Simulation summary

Formula	Symmetry	Functional	Result	measured
RhSr8Zn2	C2/m, monoclinic	r²SCAN+rVV10	mean Bader charge on strontium atoms 0.74 e; mean Bader charge on rhodium atoms -2.54 e; mean Bader charge on zinc atoms -1.69 e	-
(NH4)2SO3·H2O	P21/c, monoclinic	r²SCAN+rVV10	formation energy relative to the convex hull 32 meV/atom; cohesive energy per atom 3.62 eV/atom; mass per unit volume 1.47 g cm⁻³	density = 1.41 g/cm³ (monoclinic, 298 K)
BrTe4V	C2/c, monoclinic	r²SCAN+rVV10	occupation n_3d per V atom 4.1; VBM-referenced center of mass of the occupied V 3d partial DOS -1.64 eV; occupation n_5s per Te atom 1.9; VBM-referenced center of mass of the occupied Te 5s partial DOS -11.16 eV; occupation n_5p per Te atom 4.0; VBM-referenced center of mass of the occupied Te 5p partial DOS -2.98 eV	-
MgMnSn	P4/nmm, tetragonal	r2SCAN	formation energy from the elements -0.2 eV/atom	-
I3K5O2Rb2	I4/mmm, tetragonal	r²SCAN+rVV10	formation energy relative to the convex hull 0.0 meV/atom; cohesive energy per atom 2.85 eV/atom; mass per unit volume 3.27 g cm⁻³; ΔH_f (incl. SOC) -1.485 eV/atom	-
C4H2Ag2O4	P21/c, monoclinic	r²SCAN+rVV10	conduction-band density-of-states effective mass 2.9 m0; conduction band effective density of states N_c at 300 K 1.2e+20 per cm³; E_CB2 − E_CB1 0.19 eV; hole effective mass 3.4 m0; density-of-states mass m_d* for holes 4.5 m0; effective valence band density of states (300 K) 2.4e+20 per cm³	-
C13H11N3O2S	P-1, triclinic	r²SCAN+rVV10	electron effective mass along an axis tilted 8 degrees from [10−1] 3.2 m0; effective mass of electrons at an angle of 8° to the crystallographic b axis 8.7 m0	-
Am2Ge	P-62m	r2SCAN	shortest Am–Ge distance 2.98 angstrom	-
CrGaLiO4	C2/c, monoclinic	r²SCAN+U	formation energy from the elements -2.1 eV/atom	-
C13H14N4S	Pc, monoclinic	r²SCAN+rVV10	mean C Bader volume 9.9 Å³; mean H Bader volume 5.9 Å³; mean N Bader volume 15.1 Å³; mean S Bader volume 29.6 Å³	-
HfRhIr	P63/mmc	r2SCAN	ε_2^inter(0.5 eV) 40; ε_2^inter(0.75 eV) 35; ε_2^inter(1 eV) 20; ε_2^inter(1.25 eV) 16; ε_2^inter(1.5 eV) 17; ε_2^inter(2 eV) 21	-
H6OsSr2	Fm-3m, cubic	HSE06	calculated E_g^dir 3.73 eV; calculated E_g (with SOC) 3.39 eV; calculated E_g^dir (with SOC) 3.51 eV	-
schneiderhöhnite (As5Fe4O13)	-	r²SCAN+U	K/μ 1.65; longitudinal sound velocity 4.51 km/s; v_t 2.61 km/s; mean sound velocity v_m 2.89 km/s; θ_D 360 K; amorphous limit of the lattice thermal conductivity 0.94 W m-1 K-1	-
C6H9KO8	P21, monoclinic	r²SCAN+rVV10 shifted to the HSE06 gap	photon energy hν at the 1 per micron onset of direct absorption 6.73 eV; calculated offset of the absorption onset above the band gap 0.42 eV; photon energy hν at the 10 per micron onset of direct absorption 7.64 eV; direct-transition absorption coefficient α(589 nm) 0.00 per μm; maximum theoretical PV efficiency for a 0.5-micrometer-thick absorber (direct absorption only) 0.0 %	-
α-NiO6PbSe2	-	r²SCAN+U	calculated electronic band gap 3.7 eV	-
Cs2ZnF4	I4/mmm	r²SCAN shifted to the HSE06 gap	photon energy hν at the 1 per micron onset of direct absorption 7.89 eV; calculated offset of the absorption onset above the band gap 0.94 eV; photon energy hν at the 10 per micron onset of direct absorption 8.30 eV; direct-transition absorption coefficient α(589 nm) 0.00 per μm; maximum theoretical PV efficiency for a 0.5-micrometer-thick absorber (direct absorption only) 0.0 %	-